First-principles data

Within DFT (r2SCAN), Ir2AlSi (Fm-3m, #225) is found to have a wavenumber of the lowest-lying optical phonon at the Brillouin zone centre (negative if imaginary) of 115.4 1/cm.
Within r²SCAN+D3(BJ), KNaCdSe2 (I-4m2, #119) is found to have a ΔEf of -1.10 eV atom⁻¹.
BaMoO4 (P21/m, #11) was studied in DFT (PBEsol), where its directionally averaged hole effective mass (harmonic mean) equals 3.203 m_e, its Voigt–Reuss–Hill shear modulus equals 15.20 GPa, its Young's modulus E in the Hill approximation equals 40.34 GPa, its ν_VRH equals 0.327, its longitudinal sound speed in the polycrystalline material equals 3.483 km s⁻¹ and its vt (polycrystal) equals 1.767 km s⁻¹.
AlGaS2Te (Cc) was studied in hybrid DFT (HSE06), where its cell volume per atom equals 25.9 A^3/atom.
Within r²SCAN+rVV10, NiC2N2S2 (C2/m, #12) is found to have an average distance between each S atom and its closest neighbour of 1.643 Å.
InB3N3As (R3m) was studied in DFT (r2SCAN), where its ΔEf equals -0.05 eV atom⁻¹.
Within hybrid DFT (HSE06), MgRuAs (P4/nmm, #129) is found to have a ΔEf of -0.55 eV atom⁻¹.
Ni5Sn (Cmmm, #65) was studied in hybrid DFT (HSE06), where its magnetic moment equals 0.63 μB per atom.
Ru2Ga3 (I4/mmm, #139) was studied in PBEsol+DMFT, where its largest screened d-shell local moment in the paramagnetic phase equals 0.045 Bohr magnetons, its largest instantaneous d-shell magnetic moment equals 1.438 Bohr magnetons and its quasiparticle mass renormalisation equals 1.098.
Within optB86b-vdW, ScZrZn2 (P4/mmm) is found to have a cell volume per atom of 18.2 A^3/atom.
Within DFT (r2SCAN), ZrCoSi (P4/nmm, #129) is found to have a cell volume per atom of 14.9 A^3/atom.
Within DFT (PBEsol), LuAuOS (Cmme, #67) is found to have a wavenumber of the lowest-lying optical phonon at the Brillouin zone centre (negative if imaginary) of 25.01 1/cm.
CsAu (Cmcm, #63) was studied in SCAN, where its calculated minimum direct energy gap equals 0.583 eV.
ZrRuCu2 (P4/mmm, #123) was studied in AM05, where its ΔEf equals -0.21 eV atom⁻¹.
HfZrInAl (P4mm, #99) was studied in DFT (PBEsol) (remark: without LO-TO splitting), where its top zone-centre optical mode equals 306 1/cm.
Within r²SCAN+SOC, SrMgAg2 (R-3m) is found to have a ΔEf of -0.24 eV atom⁻¹.